Formula & System & Functional & Remark & Result \\
\hline
bare RuAl(110) surface & ordered monolayer of the thiol C6H6S (R-SH → RS* + ½ H2, R = phenyl), 3.99 molecules per nm², 2 per cell & r²SCAN+rVV10 on rev-vdW-DF2 geometries & not checked against measurements; r2SCAN+rVV10's magnetism here may be an artefact & substrate work function before coating 4.81 eV \\
reaction cyclo[CH(O)CHCHCHCH]* → (Cp)* + O* on Rh(111) precovered with 9.9 O per nm² & 1.01 nm² cell & optB88-vdW//rev-vdW-DF2 & the same calculation in rev-vdW-DF2 missed its lab check on clean surfaces' barriers; the layer rearranges into a higher form than its reference, and a lower one may exist; the search may have missed a lower arrangement of the layer & reverse activation energy relative to the separately adsorbed products 1.57 eV \\
4H-silicon carbide & substitutional vanadium on the Si site neighboring a vacant Si site, 4H polytype, charge -2, spin 1/2, on the hexagonal site of Si and the quasi-cubic site of Si, about C1 symmetry, nucleus: Si with 4 C at 1.82 to 1.91 Å, 1.82 Å from the atom with the most spin & hybrid DFT (HSE06) & the ground state is unsure; the isotropic part lacks core polarization & isotropic ²⁹Si hyperfine parameter A$_{iso}$ 28.5 MHz; A$_{dip}$(²⁹Si) (A∥ = A$_{iso}$ + 2A_dip) 0.76 MHz \\
amorphous SiO$_{2}$ with 4.1 OH/nm² & band of the symmetric C-H stretch of CH3 bonded to C (mixed with the antisymmetric C-H stretch of CH2 bonded to C and N; the higher in wavenumber of 2 such; one mode per cell) at the reacting site before the step (O)2Hf(NEtMe)2* + H2O → (O)2Hf(NEtMe)(OH)* + HNEtMe (earlier: Hf(NEtMe)4 binds at O-H and loses NEtMe as HNEtMe, then the grafted group loses NEtMe as HNEtMe to another O-H), 1.5 nm² cell & DFT-PBEsol & not checked against measurements; one small patch, and a learned potential made the glass; rough, from few k-points & integrated IR absorption intensity per cell, summed over both in-plane polarisations 8.7 km/mol \\